Calculated properties

r²SCAN gives B(Ge) (4-fold site) in monoclinic CaGe2O5 (1 out of 8) a net spin magnetization integrated over the cell of 1 μB and a largest single-site spin moment (m_max) of 0.382 μB.
DFT-LDA predicts that neutral Cd(i) in monoclinic Cd5ZnS3Te3 (No. 8) (36 atoms/cell) (remark: doubtful) has a net spin magnetization integrated over the cell of 0.008 μB.
GGA-PBEsol predicts that neutral Br(i) in hexagonal KAs4O6Br (No. 191) (36 atoms/cell) has a net spin magnetization integrated over the cell of 1 μB and a largest single-site spin moment (m_max) of 0.373 μB.
r²SCAN predicts that Cr(Ge) in α-GeTe (No. 160) (with 3.7% chromium) has a net spin magnetization integrated over the cell of 4 μB and a largest single-site spin moment (m_max) of 3.963 μB.
BEEF-vdW predicts that Au(Mo) in monoclinic SrMoO4 (No. 15) (1 out of 4) has a net spin magnetization integrated over the cell of 3 μB and a largest single-site spin moment (m_max) of 0.591 μB.
PBEsol+U gives O(F) (site 2 of 2) in monoclinic Ag2MnF6 (No. 12) (with 16.7% oxygen) a net spin magnetization integrated over the cell of 2 μB and a largest single-site spin moment (m_max) of 2.900 μB.
r²SCAN gives Te(Pb) in tetragonal perovskite PbTiO3 (1 out of 8) a net spin magnetization integrated over the cell of 2 μB and a largest single-site spin moment (m_max) of 0.198 μB.
MVS predicts that Au(Cu) in monoclinic Mg5CuO6 (No. 12) (1 out of 4) (remark: doubtful: a missing or small moment may come from starting with too little spin, or none) has a net spin magnetization integrated over the cell of 2 μB.